Computed values

Compound & Symmetry & System & Method & Remark & Formation enthalpy [eV] \\
\hline
Rh5Mo3 & Amm2, #38 & neutral V_Rh (site 3 of 3), 32-atom cell, Rh-rich growth conditions & hybrid DFT (HSE06) & doubtful: it includes the strain energy of another functional's geometry & 3.5 \\
RuTaLiSi & F-43m, #216 & neutral Si_Ru, vs. pure elements, 32 atoms/cell & DFT (r2SCAN) & - & 5.7 \\
LuYLa2O6 & P21/c, #14 & neutral La_Y, vs. pure elements, 40 atoms/cell & DFT (r2SCAN) & - & 1.3 \\
ZnAu2Pt & I-4m2, #119 & neutral Pt_Au (site 2 of 2), vs. pure elements, 32 atoms/cell & DFT (r2SCAN) & - & -0.1 \\
K2TiWN4 & I-4 & neutral Ti vacancy, 40-atom cell, from the pure elements & DFT (r2SCAN) & - & 12.2 \\
Hf2Pt3Se5Te5 & P1 & neutral Te vacancy (site 2 of 5), 30-atom cell, from the pure elements & rVV10 & - & 1.7 \\
AlGa4AsSb4 & Imm2, #44 & neutral Al_Sb (site 1 of 4), vs. pure elements, 30 atoms/cell & SOGGA & doubtful: it includes the strain energy of another functional's geometry & 2.2 \\
ordered NbW0.5Mo0.5 & P4/mmm, #123 & neutral C_i, vs. pure elements, 32 atoms/cell & DFT (PBEsol) & - & 0.3 \\
ordered Sn0.5Ge0.5 & P-6m2, #187 & neutral V_Ge (site 2 of 3), 36-atom cell, Ge-rich growth conditions & DFT-LDA & doubtful & 1.5 \\
SnZr4C2Sb & P-6m2, #187 & neutral V_Zr (site 1 of 2), vs. pure elements, 32 atoms/cell & PET-OMat-S (machine-learned potential) & - & 3.8 \\
SrHfB2C2 & P-3m1 & neutral Sr vacancy, 24-atom cell, from the pure elements & DFT (r2SCAN) & - & -1.7 \\
Au4Pt & I4/m, #87 & neutral Au_Pt, 30-atom cell, Pt-rich growth conditions & SevenNet-l3i5 (machine-learned potential) & - & -0.5 \\